We ran PBEsol on Sc2SbSe in R3m and found that its volume is 22.4 A^3/atom. When Sr4SbBiO in I4mm is calculated with r2SCAN0+SOC, the volume is 31.0 A^3/atom. We ran SCAN on Hf3ZrN4 in P4/mmm, tetragonal and found that its volume is 11.5 A^3/atom. We ran BLYP+SOC on Mg4AuAl in I422, tetragonal and found that its volume is 21.2 A^3/atom. We ran PBEsol on La3As2Bi in P-3m1, trigonal and found that its volume is 30.6 A^3/atom. When CaYIrRh3 in R3m, rhombohedral is calculated with vdW-DF-cx, the volume is 17.4 A^3/atom. When Cd2Hg3ZnS6 in Cm, monoclinic is calculated with WC, the volume is 24.6 A^3/atom. When ScNi4Cu in F-43m, cubic (at 6 GPa) is calculated with r2SCAN+rVV10, the volume is 11.7 A^3/atom. We ran WC on Ca4Cl5F3 in Pm, monoclinic and found that its volume is 18.7 A^3/atom. We ran r2SCAN on WGe2 (tungsten digermanide) in P6_222, hexagonal and found that its volume is 15.1 A^3/atom. We ran r2SCAN on In2Al3AsBi4 in R3m, rhombohedral and found that its volume is 32.6 A^3/atom. When SnGe5 in P3m1 is calculated with LDA, the volume is 23.7 A^3/atom. We ran rMS-RPBEl on GaAl3P3As in Pm, monoclinic and found that its volume is 21.5 A^3/atom. When CaRh3SnGe in P-6m2 is calculated with rev-vdW-DF2, the volume is 18.5 A^3/atom. We ran PBEsol+D3(BJ) on InGaTe3 in Cmc2_1, orthorhombic and found that its volume is 29.4 A^3/atom. We ran r2SCAN+rVV10 on MgHg4Se2Te3 in I-4m2, tetragonal and found that its volume is 32.1 A^3/atom. When Mg2Al2S3Te2 in P-3m1, trigonal (at 1.5 GPa) is calculated with r2SCAN+D4, the volume is 23.1 A^3/atom. When NaLiSe in P4/nmm, tetragonal is calculated with LDA, the volume is 18.8 A^3/atom. We ran LDA on In4NP2Bi in P3m1, trigonal and found that its volume is 24.6 A^3/atom. We ran r2SCAN+D4 on NaAlS2 in R-3m, rhombohedral and found that its volume is 21.2 A^3/atom. We ran vdW-DF3-opt2 on TiTaNb2 in F-43m and found that its volume is 17.5 A^3/atom. We ran HSE06 on Gd3ScO in Pm-3m, cubic (remark: not the ground state) and found that its volume is 24.7 A^3/atom. We ran LAK on LaAg2Al2 in I4/mmm, tetragonal and found that its volume is 22.6 A^3/atom. We ran LDA on CaMgSe2 in R-3m and found that its volume is 21.9 A^3/atom.